DFT results

Q: What does MACE-MPA-0 (machine-learned potential) give for LaCl$_{2}$I in P2$_{1}$/m?
A: The elastic Debye temperature is 192.4 K.